{"formula": "LuTaS4", "sg": "P-4m2", "xc": "PBE0", "remark": "doubtful: the step to a band edge, which was taken from another method's bands, may not hold here", "computed energy gap [eV]": 1.09}
{"formula": "Bi2O2Se", "sg": "I4/mmm", "xc": "DFT (PBEsol)", "computed energy gap [eV]": 0.32}
{"formula": "Ga2AlP2As", "sg": "P3m1", "case": "+2% uniaxial strain along [1-100], other dimensions held", "xc": "HSE06@PBE", "computed energy gap [eV]": 2.10}
{"formula": "HfSi3O8", "sg": "C2", "case": "on the lattice of GeSi3O8", "xc": "PBEsol+U", "computed energy gap [eV]": 5.32}